Simulation summary

According to PBE0, KFeCl4 (P21/c) has a calculated largest gap near E_F of 4.366 eV, a calculated highest occupied to lowest unoccupied eigenvalue gap of 4.366 eV and a maximum atom-resolved spin moment of 4.017 μ_B.

At the PBE level, a neutral Sc vacancy defect (Vac_Sc) (site 2 of 2) in monoclinic scandium tantalum niobium oxide Sc2TaNbO8 (P2) (24-atom host supercell) shows a calculated largest gap near E_F of 3.416 eV and a calculated highest occupied to lowest unoccupied eigenvalue gap of 0.000 eV.

According to HSE06, a neutral Cu interstitial in GaAl2P2As (P3m1) (24-atom cell) (remark: doubtful) has a calculated largest gap near E_F of 1.413 eV, a net spin magnetic moment per cell of 0.500 μ_B and a maximum atom-resolved spin moment of 0.018 μ_B.

According to PBE, a Hf dopant on an In site (Hf_In) (site 1 of 2) in monoclinic indium gallium phosphide InGaP2 (Cm) (Hf doping level: 11.1%) (remark: doubtful: the moment doesn't fit the electron count, so bands are partly filled on this k-mesh) has a calculated largest gap near E_F of 1.250 eV and a calculated highest occupied to lowest unoccupied eigenvalue gap of 0.000 eV. Measurements on undoped In0.5Ga0.5P (alloy) find a band gap of 1.99 eV (13 K, direct).

According to PBE, a Ge dopant on a P site (Ge_P) (next to 1 Al, 2 Ga and 1 In) in monoclinic indium gallium aluminum phosphide InGaAl2P4 (Pm) (Ge doping level: 6.25%) has a calculated largest gap near E_F of 0.959 eV and a calculated highest occupied to lowest unoccupied eigenvalue gap of 0.000 eV.

At the r²SCAN level, monoclinic NaOH shows a calculated largest gap near E_F of 3.709 eV and a calculated highest occupied to lowest unoccupied eigenvalue gap of 3.709 eV.

At the HSE06@PBE level, a neutral S vacancy defect (Vac_S) in trigonal SrMg2CS (P3m1) (30-atom host supercell) shows a calculated largest gap near E_F of 1.811 eV and a calculated highest occupied to lowest unoccupied eigenvalue gap of 1.811 eV.

According to PBEsol, a S dopant on a N site (S_N) (site 2 of 6) in trigonal indium aluminum nitride InAlN2 (P3m1) (1 in every 18 substituted) has a calculated largest gap near E_F of 0.262 eV and a calculated highest occupied to lowest unoccupied eigenvalue gap of 0.000 eV. In experiments on Al0.5In0.5N (alloy, wurtzite, P63mc), the optical gap is 2.56 eV (film, sputtered on sapphire, degenerate n-type 10^20-10^21 cm-3, Burstein-Moss shifted).